Sn(100) deposited on RuB2(110) (ruthenium diboride structure)
functional: r²SCAN+rVV10
W_sep: 1.79 J m⁻²
adhesion work (no more than twice the surface energy of the metal): 1.19 J m⁻²
equilibrium wetting angle θeq: 0 °
interfacial distance: 2.24 angstrom

NiAl(110) deposited on BeO(10−10) (wurtzite structure)
functional: r²SCAN+rVV10
remark: this method failed a lab check: a work of adhesion's change between two substrates
W_sep: 0.67 J m⁻²
adhesion work (no more than twice the surface energy of the metal): 0.67 J m⁻²
equilibrium wetting angle θeq: 132 °

PbZr0.25Hf0.75O3/SrSnO3 grown on PbZr0.25Hf0.75O3(001)
functional: a dielectric-dependent hybrid + spin-orbit coupling
hole barrier from PbZr0.25Hf0.75O3 into SrSnO3: 1.387 eV
computed Eg(PbZr0.25Hf0.75O3): 3.499 eV
computed Eg(SrSnO3): 3.988 eV

MoSi2(001) (I4/mmm) contact on GeTe(11-20) (R3m)
functional: r²SCAN+rVV10 with HSE06 band edges
remark: this method failed a lab check: a barrier's change between two metals on one substrate
Schottky barrier to the conduction band: 0.69 eV